Calculated properties

optB88-vdW//rev-vdW-DF2 gives Al(CH₃)₃* → Al(CH₃)₂* + CH₃* on Al-terminated θ-CuAl₂(001) with 6.8 preadsorbed I atoms per nm² (1.46 nm² of surface per periodic cell) (remark: this method puts whole depositions too far uphill; the surface itself rearranges) a reaction energy (each species adsorbed separately) of -0.09 eV.

r2SCAN on HSE06 geometries gives S_N-Va_Al in aluminium nitride (AlN) (charge +1, spin 3/2, about Cs symmetry, nucleus: Al with 4 N at 1.88 to 1.90 Å, 1.88 Å from the atom with the most spin) (remark: the ground state is unsure; the isotropic part lacks core polarization) an isotropic ²⁷Al hyperfine coupling a of -9.44 MHz and an axial ²⁷Al hyperfine coupling b (A∥ = a + 2b) of 0.22 MHz.

CCSD(T)//ωB97X-D3(BJ) gives the gas-phase dissociative ionization e⁻ + SbH2(OtBu) → SbH2⁺ + OtBu + 2 e⁻ (remark: not checked against measurements) a thermochemical threshold energy at 0 K of 11.42 eV.

DFT (r2SCAN) predicts that rhodium diffusing by the vacancy mechanism in hafnium(IV) carbide (HfC) (space group Fm-3m, #225) (at a Hf lattice site with a paired Hf vacancy, rich limits bounded by the pure elements or by spontaneously forming vacancies, no competing compounds included) (remark: this method missed its lab check; a lower path may be missing; diffusion in real samples may be far faster) has an activation energy of diffusion with equilibrium vacancies (Hf-rich) of 11.71 eV and an activation energy of diffusion with equilibrium vacancies (C-rich) of 10.27 eV.